At the r²SCAN level, HoCuPb [P63/mmc] shows a 6p orbital population per Pb atom (occupied states) of 3.3 and a centroid of the occupied Pb 6p PDOS (E_F = 0) of -2.67 eV.
At the r2SCAN+U level, Na3Ce2(CO3)4F [No. 194] shows a 5d orbital population per Ce atom (occupied states) of 1.1, a VBM-referenced center of mass of the occupied Ce 5d partial DOS of -5.77 eV, a 4f orbital population per Ce atom (occupied states) of 1.2, a VBM-referenced center of mass of the occupied Ce 4f partial DOS of -0.26 eV, a 2p orbital population per C atom (occupied states) of 1.4 and a VBM-referenced center of mass of the occupied C 2p partial DOS of -8.01 eV.
At the r²SCAN level, Rh4Pb5 [No. 69] shows a 4d orbital population per Rh atom (occupied states) of 8.4, a centroid of the occupied Rh 4d PDOS (E_F = 0) of -2.27 eV, a 6s orbital population per Pb atom (occupied states) of 1.6, a centroid of the occupied Pb 6s PDOS (E_F = 0) of -8.84 eV, a 6p orbital population per Pb atom (occupied states) of 2.3 and a centroid of the occupied Pb 6p PDOS (E_F = 0) of -3.20 eV.
At the r²SCAN level, Ba4Ni3C5 [No. 12] shows a 5p orbital population per Ba atom (occupied states) of 6.0, a centroid of the occupied Ba 5p PDOS (E_F = 0) of -14.21 eV, a 3d orbital population per Ni atom (occupied states) of 8.8, a centroid of the occupied Ni 3d PDOS (E_F = 0) of -1.96 eV, a 2p orbital population per C atom (occupied states) of 3.5 and a centroid of the occupied C 2p PDOS (E_F = 0) of -4.61 eV.
According to r²SCAN, Ti4V2Al3C3 [No. 15] has a 2p orbital population per C atom (occupied states) of 3.3 and a centroid of the occupied C 2p PDOS (E_F = 0) of -3.83 eV.
According to r²SCAN, Ca2Mg2As3 [No. 12] has a 4s orbital population per As atom (occupied states) of 1.8, a VBM-referenced center of mass of the occupied As 4s partial DOS of -10.47 eV, a 4p orbital population per As atom (occupied states) of 4.8 and a VBM-referenced center of mass of the occupied As 4p partial DOS of -2.35 eV.
According to r²SCAN, BiCoS [No. 198] has a 6s orbital population per Bi atom (occupied states) of 1.8, a VBM-referenced center of mass of the occupied Bi 6s partial DOS of -10.82 eV, a 6p orbital population per Bi atom (occupied states) of 2.9, a VBM-referenced center of mass of the occupied Bi 6p partial DOS of -3.29 eV, a 3d orbital population per Co atom (occupied states) of 7.9 and a VBM-referenced center of mass of the occupied Co 3d partial DOS of -1.41 eV.
At the r²SCAN level, MgZrCoNi [F-43m] shows a 4d orbital population per Zr atom (occupied states) of 3.5, a centroid of the occupied Zr 4d PDOS (E_F = 0) of -2.29 eV, a 3d orbital population per Co atom (occupied states) of 7.9, a centroid of the occupied Co 3d PDOS (E_F = 0) of -2.07 eV, a 3d orbital population per Ni atom (occupied states) of 8.9 and a centroid of the occupied Ni 3d PDOS (E_F = 0) of -2.11 eV.
At the r2SCAN+U level, AgMn3(BO3)4 [No. 155] shows a 4d orbital population per Ag atom (occupied states) of 9.8, a centroid of the occupied Ag 4d PDOS (E_F = 0) of -1.54 eV, a 3d orbital population per Mn atom (occupied states) of 4.8, a centroid of the occupied Mn 3d PDOS (E_F = 0) of -4.86 eV, a 2p orbital population per B atom (occupied states) of 1.0 and a centroid of the occupied B 2p PDOS (E_F = 0) of -6.09 eV.
At the r²SCAN level, SrBiPtO6 [No. 149] shows a 6s orbital population per Bi atom (occupied states) of 1.1, a centroid of the occupied Bi 6s PDOS (E_F = 0) of -8.99 eV, a 6p orbital population per Bi atom (occupied states) of 1.1, a centroid of the occupied Bi 6p PDOS (E_F = 0) of -4.34 eV, a 5d orbital population per Pt atom (occupied states) of 7.2 and a centroid of the occupied Pt 5d PDOS (E_F = 0) of -4.44 eV.
According to r²SCAN, BaScCo4P4 [No. 123] has a 5p orbital population per Ba atom (occupied states) of 6.0, a centroid of the occupied Ba 5p PDOS (E_F = 0) of -13.72 eV, a 3d orbital population per Sc atom (occupied states) of 2.0, a centroid of the occupied Sc 3d PDOS (E_F = 0) of -2.73 eV, a 3d orbital population per Co atom (occupied states) of 8.0 and a centroid of the occupied Co 3d PDOS (E_F = 0) of -2.34 eV.
According to r²SCAN, NiPSe [No. 31] has a 3p orbital population per P atom (occupied states) of 3.4, a centroid of the occupied P 3p PDOS (E_F = 0) of -4.42 eV, a 3d orbital population per Ni atom (occupied states) of 8.7, a centroid of the occupied Ni 3d PDOS (E_F = 0) of -2.89 eV, a 4p orbital population per Se atom (occupied states) of 4.3 and a centroid of the occupied Se 4p PDOS (E_F = 0) of -4.54 eV.
At the r²SCAN level, Ca2ZnZrS5 [No. 36] shows a 3d orbital population per Zn atom (occupied states) of 10, a VBM-referenced center of mass of the occupied Zn 3d partial DOS of -6.25 eV, a 4d orbital population per Zr atom (occupied states) of 2.6, a 3p orbital population per S atom (occupied states) of 5.1 and a VBM-referenced center of mass of the occupied S 3p partial DOS of -2.27 eV.
According to r²SCAN, Zr8Sn2Sb [C2/m] has a 4d orbital population per Zr atom (occupied states) of 3.1, a centroid of the occupied Zr 4d PDOS (E_F = 0) of -1.50 eV, a 5s orbital population per Sn atom (occupied states) of 1.3, a centroid of the occupied Sn 5s PDOS (E_F = 0) of -8.03 eV, a 5p orbital population per Sn atom (occupied states) of 3.0 and a centroid of the occupied Sn 5p PDOS (E_F = 0) of -2.80 eV.
At the r2SCAN+rVV10 level, Ba3Th2ZrAs6 [No. 12] shows a 5p orbital population per Ba atom (occupied states) of 6.0, a VBM-referenced center of mass of the occupied Ba 5p partial DOS of -13.04 eV, a 6d orbital population per Th atom (occupied states) of 2.5, a 5f orbital population per Th atom (occupied states) of 0.5, a VBM-referenced center of mass of the occupied Th 5f partial DOS of -1.06 eV and a 4d orbital population per Zr atom (occupied states) of 2.6.
At the r²SCAN level, Sc6Rh5Ge [No. 71] shows a 3d orbital population per Sc atom (occupied states) of 1.8, a centroid of the occupied Sc 3d PDOS (E_F = 0) of -2.57 eV, a 4d orbital population per Rh atom (occupied states) of 8.4, a centroid of the occupied Rh 4d PDOS (E_F = 0) of -2.82 eV, a 4s orbital population per Ge atom (occupied states) of 1.5 and a centroid of the occupied Ge 4s PDOS (E_F = 0) of -9.08 eV.